Calculations on a Ni3Ti-type TiPd₃(0001) slab with r²SCAN yield a non-dissociative H₂S adsorption energy with the r2SCAN functional of -0.60 eV. With r²SCAN, we obtain for a CaPdIn₅(112) slab (P4/mmm, No. 123) a non-dissociative H₂S adsorption energy with the r2SCAN functional of -0.49 eV. With r²SCAN, we obtain for a La₂Pt₃GaSi₄(101) slab (Ibam, No. 72) a non-dissociative H₂S adsorption energy with the r2SCAN functional of -0.64 eV. With r²SCAN, we obtain for the (20-1) surface of Pd4AuB (C2/c) a non-dissociative H₂S adsorption energy with the r2SCAN functional of -0.71 eV. Calculations on the (131) surface of FePt5 (Cmmm) with r²SCAN yield a non-dissociative H₂S adsorption energy with the r2SCAN functional of -0.83 eV.